Simulation summary

RPBE ΔSCF on r²SCAN+rVV10 geometries predicts that a surface O atom (bonded to 3 Mo, and to Si of the adsorbate; 0.3 Å above the adsorbate-free surface's top heavy atom) beside reacted SiHMe3 (split into C3H9Si (on O) and H (on Mo)) on Mo(110)-(2×1) with 0.5 ML of O in threefold hollow sites (coverage 0.89 per nm²) (remark: its lab check passed, but had no case like this; other products may be lower) has a core-level O 1s binding energy (from the Fermi level, calibrated to one measured line) of 531.38 eV.
RPBE ΔSCF on r²SCAN+rVV10 geometries gives an O atom (in Cl3MoO; bonded to Mo, and to Ir of the surface) of reacted MoOCl4 (split into Cl3MoO (on Ir) and Cl (on Ir)) on clean Ir(111) (coverage 0.98 per nm²) (remark: its lab check passed, but had no case like this; other products may be lower) a core-level O 1s binding energy (from the Fermi level, calibrated to one measured line) of 530.20 eV.
PBEsol ΔSCF on r²SCAN+rVV10 geometries gives an O atom (in C2H5O; bonded to C, and to Si of the surface) of reacted Si(OEt)4 (split into C6H15O3Si (on Si) and C2H5O (on Si)) on clean Si(100)-p(2×2) with buckled dimers (coverage 0.85 per nm²) (remark: its lab check passed, but had no case like this; other products may be lower) a core-level O 1s binding energy (from the vacuum level of the adsorbate-free surface, calibrated to one measured line) of 536.73 eV.
PBEsol ΔSCF on r²SCAN+rVV10 geometries gives an O atom (in CO; bonded to C) of reacted Cr(CO)6 (split into C5CrO5 (on Al and Ru) and CO (on Al and Ru)) on RuAl(110) (clean surface) (coverage 1.00 per nm²) (remark: its lab check passed, but had no case like this; other products may be lower) a core-level O 1s binding energy (from the Fermi level, calibrated to one measured line) of 530.85 eV.
r²SCAN ΔSCF on r²SCAN+rVV10 geometries gives a surface O atom (bonded to H and Si, and to Zr of the adsorbate; 0.3 Å below the adsorbate-free surface's top heavy atom) beside intact adsorbed ZrCl4 on (101) surface of α-cristobalite SiO₂ with a single-silanol density of 4.9 nm⁻² (coverage 0.61 per nm²) (remark: its lab check passed, but had no case like this) a core-level O 1s binding energy (from the vacuum level of the adsorbate-free surface, calibrated to one measured line) of 538.91 eV, a core-level O 1s binding-energy shift (relative to the substrate's own line) of 0.94 eV, an initial-state part of the O 1s shift (relative to the substrate's own line) of 0.89 eV and a final-state (screening) part of the O 1s shift (relative to the substrate's own line) of 0.05 eV.
RPBE ΔSCF on r²SCAN+rVV10 geometries gives a surface O atom (bonded to Ru, and to Si of the adsorbate; 0.9 Å above the adsorbate-free surface's top heavy atom) beside reacted SiH3(NiPr2) (split into C6H14NSi (on O and Ru) and 3 × H (on Ru)) on O-precovered Ru(0001) (0.25 ML, hcp sites, 2×2) (coverage 0.99 per nm²) (remark: its lab check passed, but had no case like this; other products may be lower) a core-level O 1s binding energy (from the Fermi level, calibrated to one measured line) of 529.22 eV.
PBEsol ΔSCF on r²SCAN+rVV10 geometries predicts that a surface O atom (bonded to H and Ga, and to Mg of the adsorbate; accepting an H bond from O; 0.8 Å below the adsorbate-free surface's top heavy atom) beside the adsorbed product of the step O-Mg(C5H5)* + H2O → O-Mg(OH)* + CpH (earlier: MgCp2 binds at O-H and loses Cp as CpH) on amorphous InGaZnO4 with 6.9 OH per nm² (coverage 0.86 per nm²) (remark: its lab check passed, but had no case like this; one small patch, and a learned potential made the glass; the surface is metastable, as it has a lower form; the product may have lower forms) has a core-level O 1s binding energy (from the vacuum level of the adsorbate-free surface, calibrated to one measured line) of 537.44 eV and a core-level O 1s binding-energy shift (relative to the substrate's own line) of 2.80 eV.
HSE06 ΔSCF on r²SCAN+rVV10 geometries predicts that a surface O atom (bonded to 4 Hf; 2.2 Å below the surface's top heavy atom) of bare amorphous HfO2 (remark: its lab check passed, but had no case like this; one small patch, and a learned potential made the glass) has a core-level O 1s binding energy (from the vacuum level, calibrated to one measured line) of 536.10 eV and a core-level O 1s binding-energy shift (relative to the substrate's own line) of 0.48 eV.
LAK ΔSCF on r²SCAN geometries gives an O atom (bonded to 2 Hf at 2.03 to 2.16 Å and 2 W at 2.17 Å; 1.6 Å into the amorphous HfO2 from the electrode's outer plane) in a stack of W/a-HfO₂/W junction with (110)-oriented electrodes (remark: atoms' shifts narrowly missed their lab check; one small model of the interface; the stack has a lower, rebuilt form; the oxide's binding energies are probably too high) a core-level O 1s binding energy (from the Fermi level, calibrated to one measured line) of 530.75 eV.
r²SCAN ΔSCF on r²SCAN+rVV10 geometries gives an O atom (bonded to C, and to Rh of the surface; one of 3 alike) of intact adsorbed dicobalt hexacarbonyl tert-butylacetylene on clean Rh(111) (coverage 1.01 per nm²) (remark: its lab check passed, but had no case like this; at best metastable, as a reacted form is lower) a core-level O 1s binding energy (from the Fermi level, calibrated to one measured line) of 530.78 eV.
PBEsol ΔSCF on r²SCAN+rVV10 geometries predicts that a surface O atom (bonded to 2 Al, and to Al of the adsorbate; accepting an H bond from O; level with the adsorbate-free surface's top heavy atom; one of 2 alike) beside the adsorbed product of the step O-H* + O-AlMe2* → (O)2AlMe* + CH4 (earlier: AlMe3 monomer binds at O-H and loses Me as CH4) on hydroxylated α-Al₂O₃(0001) (15.3 bridging OH/nm²) (coverage 0.73 per nm²) (remark: its lab check passed, but had no case like this; the product may have lower forms) has a core-level O 1s binding energy (from the vacuum level of the adsorbate-free surface, calibrated to one measured line) of 534.04 eV and a core-level O 1s binding-energy shift (relative to the substrate's own line) of -0.30 eV.
r²SCAN ΔSCF on r²SCAN+rVV10 geometries gives an O atom (in C4H12HfO4; bonded to C and Hf, and to Si of the surface) of reacted Hf(OMe)4 (turned into C4H12FHfO4 (with F from the slab, on Si)) on β-Si3N4(0001) with 6.0 F and 6.0 NH per nm² (coverage 0.67 per nm²) (remark: its lab check passed, but had no case like this; other products may be lower) a core-level O 1s binding energy (from the vacuum level of the adsorbate-free surface, calibrated to one measured line) of 538.26 eV.
r²SCAN ΔSCF gives an O atom (bonded to 1 Al at 1.87 Å and 2 Hf at 2.02 to 2.21 Å; 1.7 Å into the monoclinic HfO2(001) from the electrode's outer plane) in a stack of Ti₃AlC(001)/m-HfO₂(001)/Ti₃AlC(001) stack (remark: atoms' shifts narrowly missed their lab check; one small model of the interface; the stack's own moments are left out; the oxide's binding energies are probably too high) a core-level O 1s binding energy (from the Fermi level, calibrated to one measured line) of 531.03 eV.
r²SCAN ΔSCF on r²SCAN+rVV10 geometries gives an O atom (bonded to C, and to Ti of the surface) of intact adsorbed acetic acid on bare TiN(100) (coverage 0.86 per nm²) (remark: its lab check passed, but had no case like this) a core-level O 1s binding energy (from the Fermi level, calibrated to one measured line) of 532.73 eV.
r²SCAN ΔSCF gives an O atom (bonded to 3 Al at 1.75 to 1.88 Å; 3.6 Å into the amorphous Al2O3 from the electrode's outer plane) in a stack of TiN(001)/a-Al₂O₃/TiN(001) MIM structure with 5.2 added oxygen atoms per nm² (remark: atoms' shifts narrowly missed their lab check; one small model of the interface; the stack has a lower, rebuilt form; the oxide's binding energies are probably too high) a core-level O 1s binding energy (from the Fermi level, calibrated to one measured line) of 530.00 eV.
PBEsol ΔSCF on r²SCAN+rVV10 geometries gives an O atom (in C9H21O6Ti; bonded to H and O; donating an H bond to O) of the adsorbed product of the step O-Ti(OiPr)3* + O3 → O-Ti(OiPr)2(OCMe2-OOOH)* (earlier: Ti(OiPr)4 binds at O-H and loses OiPr as iPrOH) on hydroxylated anatase TiO₂ (001) facet with 4.7 singly coordinated OH groups per nm² (coverage 0.78 per nm²) (remark: its lab check passed, but had no case like this; the real surface's full reconstruction is left out; the product may have lower forms; less sure, as electrons probably drifted into a level that the hole pulls down) a core-level O 1s binding energy (from the vacuum level of the adsorbate-free surface, calibrated to one measured line) of 539.12 eV and a core-level O 1s binding-energy shift (relative to the substrate's own line) of 3.44 eV.